CsTe2Se [P-1] / r2SCAN+rVV10 / nearest neighbours (Te–Se) 2.55 Å / nearest neighbours (Te–Te) 2.84 Å / nearest neighbours (Cs–Se) 3.66 Å
BiCoSc [F-43m] / r2SCAN / nearest neighbours (Co–Bi) 2.71 Å / nearest neighbours (Sc–Co) 2.71 Å
AgHg2O2(NO3) [Pnma] / r2SCAN+rVV10 / nearest neighbours (N–O) 1.25 Å / nearest neighbours (Hg–O) 2.03 Å / nearest neighbours (Ag–O) 2.22 Å
MnBaLiO3 [Cmcm] / r2SCAN+U / nearest neighbours (Mn–O) 1.93 Å / nearest neighbours (Li–O) 1.94 Å / nearest neighbours (Ba–O) 2.74 Å
KNaSb2O4 [C2] / r2SCAN / nearest neighbours (Sb–O) 1.97 Å / nearest neighbours (Na–O) 2.35 Å / nearest neighbours (K–O) 2.59 Å
ordered CaAs0.5P0.5 [P-6m2] / r2SCAN+rVV10 / nearest neighbours (P–P) 2.33 Å / nearest neighbours (As–As) 2.58 Å / nearest neighbours (Ca–P) 2.86 Å / nearest neighbours (Ca–As) 2.92 Å
AlScSr2Se5 [Cmc21] / r2SCAN+rVV10 / nearest neighbours (Al–Se) 2.33 Å / nearest neighbours (Sc–Se) 2.60 Å / nearest neighbours (Sr–Se) 3.07 Å
Na2BaPu2O7 [I4/mmm] / r2SCAN / nearest neighbours (Pu–O) 2.00 Å / nearest neighbours (Na–O) 2.31 Å / nearest neighbours (Ba–O) 2.93 Å
Mg6Ni7Al16 [Fm-3m] / r2SCAN / nearest neighbours (Ni–Al) 2.44 Å / nearest neighbours (Mg–Al) 2.86 Å
In7Pd2Eu [I4/mmm] / r2SCAN / nearest neighbours (Pd–In) 2.74 Å / nearest neighbours (Eu–In) 3.28 Å
C12H15NO5 [P21] / r2SCAN+rVV10 / nearest neighbours (H–O) 0.98 Å / nearest neighbours (C–H) 1.07 Å / nearest neighbours (C–O) 1.24 Å / nearest neighbours (C–N) 1.35 Å
PdBa8As2 [C2/m] / r2SCAN / nearest neighbours (Ba–Pd) 3.20 Å / nearest neighbours (Ba–As) 3.25 Å
Ni5Sc6Ge [Cmmm] / r2SCAN / nearest neighbours (Sc–Ni) 2.70 Å / nearest neighbours (Sc–Ge) 2.79 Å
ScTlGeCl6 [P312] / r2SCAN+rVV10 / nearest neighbours (Sc–Cl) 2.50 Å / nearest neighbours (Ge–Cl) 2.65 Å / nearest neighbours (Tl–Cl) 3.14 Å
Zn5NiLa6 [Immm] / r2SCAN / nearest neighbours (La–Ni) 3.07 Å / nearest neighbours (La–Zn) 3.16 Å
ordered ScTe0.25Se0.75 [Pmmm] / r2SCAN / nearest neighbours (Sc–Se) 2.64 Å / nearest neighbours (Sc–Te) 2.80 Å
GaBa2SbS5 [Cmc21] / r2SCAN+rVV10 / nearest neighbours (Ga–S) 2.24 Å / nearest neighbours (Sb–S) 2.46 Å / nearest neighbours (Ba–S) 3.11 Å
InY2LaN [P4/mmm] / r2SCAN / nearest neighbours (Y–N) 2.43 Å / nearest neighbours (La–N) 2.54 Å / nearest neighbours (La–In) 3.44 Å
C3H13CaO11P [P21] / r2SCAN+rVV10 / nearest neighbours (H–O) 0.97 Å / nearest neighbours (H–C) 1.09 Å / nearest neighbours (C–O) 1.26 Å / nearest neighbours (P–O) 1.49 Å / nearest neighbours (Ca–O) 2.26 Å
PtIr2Fe [I-4m2] / r2SCAN / nearest neighbours (Fe–Ir) 2.71 Å / nearest neighbours (Fe–Pt) 2.71 Å / nearest neighbours (Ir–Ir) 2.71 Å
Ga3PdY [Pnma] / r2SCAN / nearest neighbours (Pd–Ga) 2.47 Å / nearest neighbours (Y–Ga) 2.98 Å
Ni7Y3Si4 [C2/m] / r2SCAN / nearest neighbours (Ni–Si) 2.29 Å / nearest neighbours (Y–Ni) 2.83 Å / nearest neighbours (Y–Si) 2.84 Å
BiAtCl4 [C2/c] / r2SCAN+rVV10 / nearest neighbours (At–Cl) 2.64 Å / nearest neighbours (Bi–Cl) 2.72 Å
SnIn8 [I4/mmm] / r2SCAN / nearest neighbours (In–In) 3.17 Å / nearest neighbours (In–Sn) 3.17 Å
PaLi6O6 [R-3m] / r2SCAN / nearest neighbours (Li–O) 1.94 Å / nearest neighbours (Pa–O) 2.15 Å
Li2AgNpCl8 [P-1] / r2SCAN+U / nearest neighbours (Li–Cl) 2.36 Å / nearest neighbours (Ag–Cl) 2.44 Å / nearest neighbours (Np–Cl) 2.58 Å
AgTlRb2Br4 [Cmcm] / r2SCAN+rVV10 / nearest neighbours (Ag–Br) 2.71 Å / nearest neighbours (Rb–Br) 3.25 Å / nearest neighbours (Tl–Br) 3.37 Å
Au5Pd4Y [C2/m] / r2SCAN / nearest neighbours (Pd–Au) 2.69 Å / nearest neighbours (Y–Au) 2.85 Å
Er2TbSmN4 [P2/m] / r2SCAN / nearest neighbours (Er–N) 2.42 Å / nearest neighbours (Tb–N) 2.47 Å / nearest neighbours (Sm–N) 2.49 Å
HgBeSe2 [P-4m2] / r2SCAN / nearest neighbours (Be–Se) 2.28 Å / nearest neighbours (Hg–Se) 2.65 Å
Li3Y2ScSe6 [C2/m] / r2SCAN / nearest neighbours (Sc–Se) 2.73 Å / nearest neighbours (Li–Se) 2.77 Å / nearest neighbours (Y–Se) 2.84 Å
Zr4CoAl [I422] / r2SCAN / nearest neighbours (Co–Al) 2.64 Å / nearest neighbours (Zr–Co) 2.84 Å